amorphous indium gallium zinc oxide with an atomic ratio of In:Ga:Zn = 2:1:2, O atom (neighbours Ga at 1.90 Å (which has 4 O), Zn at 2.07 Å (5 O), In at 2.08 Å (4 O), Zn at 2.08 Å (3 O); 2.57 Å from the defect) at interstitial H (charge -1; as H on metal; nearest metals Zn at 1.6 Å, In at 2.1 Å, In at 2.6 Å, In at 3.0 Å and In at 3.4 Å) by HSE06 ΔSCF on r²SCAN geometries (remark: not checked against measurements; a learned potential made the glass; usually not the lowest form at this charge; without the cell's charged background, about 0.2 eV higher per unit of positive charge) -> core-level O 1s binding-energy shift (relative to its element's mean in the defect-free film) -0.03 eV
(2×1)-reconstructed Si(100) surface with one Si–OH and one Si–H per dimer, all Si–OH on the same side of the row, O atom (in C3HCoNO4; bonded to C; accepting an H bond from O; one of 3 alike) of reacted Co(CO)3(NO) (turned into C3HCoNO4 (with H from the slab, on Si)), at a coverage of 0.85/nm² by PBEsol ΔSCF on r²SCAN+rVV10 geometries (remark: its lab check passed, but had no case like this; the surface is metastable, as it has a lower form; other products may be lower) -> core-level O 1s binding energy (from the vacuum level of the adsorbate-free surface, calibrated to one measured line) 537.41 eV
hydroxylated hexagonal La2O3(0001), with 10.0 OH per nm², surface O atom (bonded to 2 La, and to W of the adsorbate; 0.2 Å above the adsorbate-free surface's top heavy atom) beside the adsorbed product of the step O-H* + WF6 → O-WF5* + HF, coverage 0.83 per nm² by HSE06 ΔSCF on r²SCAN+rVV10 geometries (remark: its lab check passed, but had no case like this; one of several forms of this termination; the surface is metastable, as it has a lower form; the substrate's O line converged slowly; the product may have lower forms; a little less sure, as it converged slowly) -> core-level O 1s binding-energy shift (relative to the substrate's own line) 1.95 eV
α-cristobalite SiO2(101) with 4.9 single silanols per nm², band of the O-H stretch of hydrogen-bonded OH bonded to Si (the lower in wavenumber of 2 such; one mode per cell) at the reacting site after the step Si-O-H* + HfCl4 → Si-O-HfCl3* + HCl (earlier: SiCl4 binds at O-H and loses Cl as HCl, then H2O replaces the grafted group's Cl with OH, releasing HCl (three times)), 1.6 nm² cell by rev-vdW-DF2 (remark: not checked against measurements; the product may have lower forms) -> infrared intensity (per cell, field normal to the surface) 26 km/mol
amorphous GeSe, reaction Ge-Ge + CH3OH → Ge-OCH3 + H-Ge of one molecule with one Ge-Ge bond, at one 2.6 Å bond picked as typical, with the attacked Ge bonded to 3 Se and 1 Ge, and the leaving Ge to 2 Se and 1 Ge at angles of 94° and 103° to the bond by r²SCAN+rVV10 (remark: not checked against measurements; a learned potential made the glass) -> energy of the molecule beside the bond before it reacts (relative to the free gas and the empty glass) 0.14 eV
the gas-phase ion-pair formation e⁻ + TeCl(NEt2) → Te(NEt2)⁺ + Cl⁻ + e⁻ by B2GP-PLYP-D3(BJ)//ωB97X-D3(BJ) (remark: not checked against measurements; a ground state's spin is unsure) -> thermochemical threshold energy at 0 K 6.39 eV
zincblende GaP (F-43m), substitutional Ru on the Ga site (RuGa), charge-state-specific ground-state geometry by DFT (r2SCAN) (remark: the spin is unsure; not checked against measurements) -> relaxation volume (charge -1, Fermi level at the valence band top) -3.6 Å³, relaxation volume (charge -1, Fermi level at the conduction band bottom) -0.5 Å³, slope of the formation energy with tensile biaxial strain in the (001) plane (charge -1, Fermi level at the valence band top) 22 meV/%, slope of the formation energy with tensile strain under uniaxial stress along [110] (charge -1, Fermi level at the valence band top, minimum over orientations) -11 meV/%, slope of the formation energy with tensile strain under uniaxial stress along [110] (charge -1, Fermi level at the valence band top, maximum over orientations) 33 meV/%
monoclinic HfO2 (P21/c), Al on Hf's site next to Ta on Hf's site, charge -1, spin 1/2, about C1 symmetry, nucleus: Hf with 7 O at 2.04 to 2.27 Å, 3.45 Å from the atom with the most spin by r²SCAN on HSE06 geometries (remark: hardly checked against measurements for such a metal; the isotropic part lacks core polarization) -> isotropic ¹⁷⁷Hf hyperfine coupling a 6.77 MHz, axial ¹⁷⁷Hf hyperfine coupling b (A∥ = a + 2b) 0.36 MHz
GaN(10-10) surface without adsorbates, reaction AsH3(g) → AsH2* + H* (dissociative adsorption; AsH2 goes to the Ga atom and H to the N atom) at two top atoms that face each other across a trough (bare Ga and bare N), 1.32 nm² slab cell by transition-state theory on ωB97M-V//r²SCAN+rVV10 (remark: r2SCAN+rVV10 missed its lab check on barriers) -> log10 of the rate of crossing the barrier in s⁻¹ (from the gas at 1 Torr, per free site, 1100 °C) 4.5, log10 of the rate constant of crossing the barrier in s⁻¹ (from the adsorbed state, 700 °C) 11.4, log10 of the rate constant of crossing the barrier in s⁻¹ (from the adsorbed state, 900 °C) 11.6, log10 of the rate constant of crossing the barrier in s⁻¹ (from the adsorbed state, 1100 °C) 11.8
amorphous In-Zn oxide (In:Zn = 1:5), Zn atom (bonded to 4 O at 1.94 to 2.21 Å), defect-free, quenched sample 4 by LAK on r²SCAN geometries (remark: such values missed their lab check; a learned potential made the glass; the sign means little, as η is near 1) -> quadrupole coupling C_Q of ⁶⁷Zn 14.2 MHz
amorphous indium gallium zinc oxide with an atomic ratio of In:Ga:Zn = 2:3:1, Ga atom (bonded to 4 O; 3.57 Å from the defect) at an O vacancy holding two H (charge 0; as two H on metals; the missing O was bonded to 1 In, 2 Ga and 1 Zn; nearest metals Ga at 2.0 Å, Ga at 2.2 Å, In at 2.3 Å, Zn at 2.8 Å and Ga at 3.4 Å) by HSE06 on r²SCAN geometries (remark: such values missed their lab check; a learned potential made the glass) -> quadrupole coupling C_Q of ⁷¹Ga -8.9 MHz
(2×2)-O/Ru(0001) (0.25 ML, hcp hollow), intact adsorbed SiMeCl3, at a coverage of 0.99/nm² by r²SCAN on r²SCAN+rVV10 geometries (remark: at best metastable, as a reacted form is lower) -> work function with the adsorbate 4.64 eV